Relaxed structures from a DFT study of the aqueous cleavage of the Si-N bond of SiF3-NHCH3 (a cluster model of SiCN) by F⁻; 3 further explicit waters

They can include metastable forms and fragments. Learned potentials proposed many of the starting structures.

The reactants' complex (1 C, 4 F, 10 H, 1 N, 3 O and 1 Si atoms, charge -1, singlet), relaxed in B3LYP-D4 in a continuum of water:
20
pbc="F F F"
C -1.723 0.383 -1.265
N -0.311 0.362 -0.874
Si 0.849 1.46 -1.29
F 2.313 0.878 -1.025
F 0.854 2.878 -0.545
F 0.766 1.875 -2.83
F 0.338 -1.305 1.318
O 2.477 -2.09 0.025
O -2.2 -1.856 1.605
O 1.195 0.944 2.349
H -2.37 0.728 -0.441
H -1.878 1.055 -2.122
H -2.052 -0.624 -1.565
H -0.095 -0.285 -0.1
H 2.752 -1.291 -0.448
H 1.662 -1.809 0.52
H -1.234 -1.648 1.492
H -2.646 -1.304 0.946
H 0.456 1.563 2.263
H 0.848 0.086 1.987

The products' complex (1 C, 4 F, 10 H, 1 N, 3 O and 1 Si atoms, charge -1, singlet), relaxed in B3LYP-D4 in a continuum of water:
20
pbc="F F F"
C 1.834 -0.956 -1.566
N 0.444 -0.449 -1.591
Si -0.755 -0.106 1.941
F -0.479 0.881 3.331
F -2.378 -0.354 2.485
F 0.866 0.186 1.448
F -0.24 -1.474 2.866
O -1.264 1.285 0.982
O 0.163 2.317 -0.977
O -1.022 -1.19 0.546
H 1.82 -2.053 -1.601
H 2.31 -0.623 -0.637
H 2.386 -0.566 -2.43
H -0.415 1.979 -0.227
H 0.411 0.592 -1.538
H -2.226 1.345 0.921
H -0.43 2.828 -1.547
H -0.042 -0.733 -2.448
H -0.86 -2.109 0.797
H -0.124 -0.799 -0.755

An intermediate (1 C, 4 F, 10 H, 1 N, 3 O and 1 Si atoms, charge -1, singlet), relaxed in B3LYP-D4 in a continuum of water:
20
pbc="F F F"
C -1.657 0.042 -1.374
N -0.844 0.766 -0.373
Si 1.104 0.997 -0.662
F 0.91 0.705 -2.327
F 0.758 2.651 -0.921
F 2.763 1.296 -0.846
F 1.188 1.301 1.028
O 1.326 -0.709 -0.345
O -0.161 -2.237 1.277
O -0.115 -0.079 3.065
H -1.218 -0.947 -1.552
H -1.666 0.603 -2.315
H -2.688 -0.08 -1.012
H -1.245 1.697 -0.232
H 0.414 -1.709 0.654
H 1.505 -1.202 -1.157
H 0.388 -2.984 1.558
H -0.188 -0.912 2.547
H 0.377 0.505 2.457
H -0.951 0.295 0.53

An intermediate (1 C, 4 F, 10 H, 1 N, 3 O and 1 Si atoms, charge -1, singlet), relaxed in B3LYP-D4 in a continuum of water:
20
pbc="F F F"
C -1.32 0.656 -1.013
N -0.418 -0.458 -1.321
Si 1.281 -0.379 -1.62
F 2.374 -0.891 -0.502
F 1.962 0.194 -3.002
F 1.398 1.196 -0.955
F 1.257 -1.941 -2.29
O -0.722 -1.806 1.154
O -0.677 0.322 2.874
O 1.309 1.917 1.728
H -2.318 0.263 -0.766
H -0.959 1.219 -0.143
H -1.432 1.365 -1.853
H -0.885 -1.184 -1.861
H 0.04 -2.384 1.313
H -0.545 -1.388 0.269
H -1.549 0.739 2.808
H -0.722 -0.46 2.268
H 0.594 1.368 2.123
H 1.331 1.653 0.788

An intermediate (1 C, 4 F, 10 H, 1 N, 3 O and 1 Si atoms, charge -1, singlet), relaxed in B3LYP-D4 in a continuum of water:
20
pbc="F F F"
C -1.792 1.027 -0.613
N -1.091 -0.228 -0.331
Si 0.301 -0.796 -1.36
F 0.731 -1.901 -0.134
F 0.054 0.382 -2.561
F 1.749 -1.226 -2.17
F -0.581 -1.971 -2.207
O 2.001 0.212 2.053
O 1.409 0.563 -0.474
O -0.609 -0.179 2.27
H -1.087 1.87 -0.563
H -2.574 1.207 0.145
H -2.274 1.058 -1.607
H -1.781 -0.982 -0.31
H 2.458 -0.621 2.246
H 1.038 0.048 2.278
H 2.217 0.754 -0.978
H 1.7 0.38 0.476
H -1.091 0.593 2.602
H -0.778 -0.192 1.236

An intermediate (1 C, 4 F, 10 H, 1 N, 3 O and 1 Si atoms, charge -1, singlet), relaxed in B3LYP-D4 in a continuum of water:
20
pbc="F F F"
C -2.155 1.546 0.735
N -0.891 0.829 0.586
Si 0.448 0.79 1.635
F 1.718 1.831 1.541
F 0.663 -0.399 2.754
F -0.281 1.768 2.802
F 1.944 0.552 -1.699
O 1.39 -0.271 0.472
O 0.57 -1.362 -2.819
O 0.304 -2.559 -0.378
H -2.067 2.626 0.511
H -2.901 1.124 0.045
H -2.553 1.451 1.755
H -0.638 -2.623 -0.155
H 1.134 -1.835 -3.449
H 1.661 0.14 -0.496
H 1.13 -0.612 -2.473
H -0.784 0.399 -0.327
H 0.98 -1.161 0.276
H 0.328 -2.234 -1.315

An intermediate (1 C, 4 F, 10 H, 1 N, 3 O and 1 Si atoms, charge -1, singlet), relaxed in B3LYP-D4 in a continuum of water:
20
pbc="F F F"
C 1.546 0.833 -0.74
N 0.264 1.231 -0.143
Si -1.316 0.911 -0.819
F -1.821 1.715 -2.168
F -1.976 2.167 0.153
F -0.701 -0.332 -1.834
F 0.727 -2.444 1.727
O 0.157 -2.822 -0.987
O 0.318 -0.126 2.205
O -2.367 -0.21 -0.157
H 1.699 1.247 -1.752
H 2.371 1.184 -0.101
H 1.618 -0.26 -0.807
H 0.321 2.173 0.242
H 0.275 0.402 1.332
H 0.568 -1.446 1.937
H -0.148 -1.94 -1.279
H 1.051 0.256 2.711
H -2.947 0.166 0.521
H 0.36 -2.706 -0.039

An intermediate (1 C, 4 F, 10 H, 1 N, 3 O and 1 Si atoms, charge -1, singlet), relaxed in B3LYP-D4 in a continuum of water:
20
pbc="F F F"
C -2.168 0.052 -0.308
N -0.691 0.041 -0.176
Si 0.379 0.5 -1.739
F 1.144 0.908 -3.178
F -0.407 1.94 -1.741
F -0.347 -0.77 -2.483
F 2.068 -0.361 1.498
O 0.341 1.41 2.292
O 1.79 0.319 -0.942
O 0.525 -2.412 1.082
H -2.506 1.059 -0.58
H -2.474 -0.655 -1.089
H -2.632 -0.24 0.645
H -0.402 -0.897 0.148
H 1.186 -1.695 1.289
H 1.07 0.768 2.069
H -0.432 0.668 0.603
H 1.865 0.055 0.025
H 0.725 2.288 2.152
H 0.965 -2.978 0.43

A reactant or product on its own (1 C, 3 F, 4 H, 1 N and 1 Si atoms, singlet), relaxed in B3LYP-D4 in a continuum of water:
10
pbc="F F F"
C -0.523 1.224 -0.554
N -0.213 -0.21 -0.536
Si 0.523 -1.045 0.69
F 2.079 -0.759 0.933
F -0.122 -0.73 2.115
F 0.427 -2.613 0.435
H -1.557 1.39 -0.894
H 0.16 1.78 -1.216
H -0.431 1.644 0.458
H -0.342 -0.68 -1.432
